First-principles data

DFT (r2SCAN) run on LaMg11 [I41/amd, no. 141] finished: electron occupation of the 5d subshell per lanthanum atom = 3.0, occupied La 5d band center relative to the Fermi level = -1.25 eV, electron occupation of the 4f subshell per lanthanum atom = 0.1, occupied La 4f band center relative to the Fermi level = -0.90 eV
DFT (r2SCAN) run on Ni2ZnGe2 [P-3m1, no. 164] finished: electron occupation of the 3d subshell per nickel atom = 9.0, occupied Ni 3d band center relative to the Fermi level = -2.61 eV, electron occupation of the 3d subshell per zinc atom = 10, occupied Zn 3d band center relative to the Fermi level = -7.96 eV, electron occupation of the 4s subshell per germanium atom = 1.5, occupied Ge 4s band center relative to the Fermi level = -9.70 eV
DFT (r2SCAN) run on Ca4Au5Si3 [Cm, no. 8] finished: density of states at the Fermi level with spin-orbit coupling = 0.36 per eV per atom
hybrid DFT (HSE06) run on NaLi2AsS4 [I-42m, no. 121] finished: calculated band gap Eg = 3.0 eV
DFT (r2SCAN) run on CrFe2Pt [I4/mmm, no. 139] finished: Vzz at the Cr nucleus = 0.62 ×10²¹ V/m², η of the EFG at Cr = 0.00, size of the Cr NMR quadrupolar coupling CQ = 2.24 MHz, position of the highest-frequency peak in the chromium NQR spectrum = 1.12 MHz, Vzz at the Fe nucleus = 3.74 ×10²¹ V/m², η of the EFG at Fe = 0.00
r²SCAN+rVV10 run on C11H14N2O5 [P21, no. 4] finished: average volume per atom = 9 Å^3/atom
r²SCAN+rVV10 run on KPd2Bi2 [C2/m, no. 12] finished: average volume per atom = 26 Å^3/atom
DFT (r2SCAN) run on Ag5Zn [P-62m, no. 189] finished: Fermi-level density of states = 0.25 per eV per atom
r²SCAN+U run on Na2TlCrF8 [Cmmm, no. 65] finished: net magnetic moment μ = 0.0 μB per atom
r²SCAN+rVV10 run on C10H6N2S3 [P21] finished: average net Bader charge per C atom = 0.12 e, average net Bader charge per H atom = 0.10 e, average net Bader charge per N atom = -1.33 e, average net Bader charge per S atom = 0.28 e
DFT (r2SCAN) run on YPt5Ge [P4/mmm, no. 123] finished: average net Bader charge per Y atom = 1.81 e, average net Bader charge per Pt atom = -0.52 e, average net Bader charge per Ge atom = 0.80 e
DFT (r2SCAN) run on TlCuNpS3 [Cmcm, no. 63] finished: electron effective mass = 2.60 m_e
DFT (r2SCAN) run on Zr2Ni6Si [C2/m, no. 12] finished: electron occupation of the 4d subshell per zirconium atom = 3.2, occupied Zr 4d band center relative to the Fermi level = -2.72 eV, electron occupation of the 3d subshell per nickel atom = 8.8, occupied Ni 3d band center relative to the Fermi level = -2.11 eV, electron occupation of the 3p subshell per silicon atom = 3.2, occupied Si 3p band center relative to the Fermi level = -4.52 eV
DFT (r2SCAN) run on Ti4Au3Al2 [C2/m, no. 12] finished: formation energy = -0.4 eV per atom
r²SCAN+rVV10 run on Li3Sm3ZrSe8 [R-3m, no. 166] finished: formation energy = -1.9 eV per atom
DFT (r2SCAN) run on RbYHg2F8 [C2/m] finished: conduction-band density-of-states effective mass = 0.63 m_e, CB effective density of states at 300 K = 1.2e+19 per cm³, energy difference between the first and second conduction bands = 1.59 eV, hole effective mass mh* = 6.2 m_e, mh* (DOS) = 8.3 m_e, Nv at 300 K = 6e+20 per cm³
r²SCAN+U run on Sr2MnHfO6 [P4/mmm, no. 123] finished: electron occupation of the 3d subshell per manganese atom = 4.8, centre of gravity of the occupied Mn 3d states with respect to the top of the valence band = -4.23 eV, electron occupation of the 5d subshell per hafnium atom = 1.8, centre of gravity of the occupied Hf 5d states with respect to the top of the valence band = -3.27 eV, electron occupation of the 2p subshell per oxygen atom = 5.1, centre of gravity of the occupied O 2p states with respect to the top of the valence band = -2.17 eV
r²SCAN+rVV10 run on La2MgBi [P4/mmm, no. 123] finished: position of the reflectivity dip = 700 nm, minimum reflectance of the dip = 50 %
r²SCAN+U run on BaFe2(P2O7)2 [C2/c, no. 15] finished: Weiss constant θ = -42 K
DFT (r2SCAN) run on NpCoC2 [Amm2] finished: density of states at the Fermi level with spin-orbit coupling = 0.51 per eV per atom
r²SCAN+rVV10 run on Rb2CuBr2Cl2 [Cmce, no. 64] finished: single-crystal elastic constant C11 = 43.7 GPa, single-crystal elastic constant C12 = 10.4 GPa, single-crystal elastic constant C13 = 10.4 GPa, single-crystal elastic constant C22 = 36.8 GPa, single-crystal elastic constant C23 = 8.0 GPa, single-crystal elastic constant C33 = 36.8 GPa
r²SCAN+U run on PbMo3O6(PO4)2 [P21/m] finished: average net Bader charge per Pb atom = 1.61 e, average net Bader charge per Mo atom = 2.75 e, average net Bader charge per P atom = 3.90 e, average net Bader charge per O atom = -1.26 e
DFT (r2SCAN) run on La2Pd8Sb [Amm2, no. 38] finished: interband ε2 at 3 eV = 12, interband ε2 at 5 eV = 6.4
DFT (r2SCAN) run on La3IrGa3Sn2 [P-62m, no. 189], 193Ir Mössbauer parameters finished: Ir isomer shift δ (vs. Ir metal) = 0.48 mm/s
r²SCAN+rVV10 shifted to the HSE06 gap run on NaRuH2Cl8 [C2/m] finished: refractive index in the long-wavelength limit = 2.15, ε_inf = 4.61, index of refraction at 589 nm = 2.86, long-wavelength Δn = 0.122, birefringence value (Δn) at λ = 589 nm = 0.571, threshold energy for direct absorption of 1 per micrometer = 1.76 eV
DFT (r2SCAN) run on RhCu4Au3 [I4/mmm, no. 139] finished: bulk modulus = 170 GPa
DFT (r2SCAN) run on YCo3Sn2 [P6/mmm, no. 191] finished: Vzz at the Sn nucleus = -14.2 ×10²¹ V/m², η of the EFG at Sn = 0.00
DFT (r2SCAN) run on Hf4AuInC2 [P-6m2, no. 187] finished: product of resistivity and electron mean free path along the least favourable axis = 38.1 ×10⁻¹⁶ Ω m²
r²SCAN+U run on Ba2Eu3Cu2Mn2O12 [I4/mmm, no. 139] finished: largest spin magnetic moment in an atom-centered sphere = 6.15 μB
DFT (r2SCAN) run on Ag2H2P2O7 [Fddd, no. 70] finished: Vzz at the Ag nucleus = 3.66 ×10²¹ V/m², η of the EFG at Ag = 0.95, Vzz at the P nucleus = 4.89 ×10²¹ V/m², η of the EFG at P = 0.47
r²SCAN+rVV10 run on Cs3Ge2Br5Cl2 [I4/mmm, no. 139] finished: electron effective mass in the ab plane = 0.16 m_e, electron effective mass along c = 17 m_e
r²SCAN+rVV10 run on K2AuBr2Cl2 [Fmmm, no. 69] finished: average Bader volume of K = 20.8 Å³, average Bader volume of Au = 27.6 Å³, average Bader volume of Br = 39.3 Å³, average Bader volume of Cl = 31.3 Å³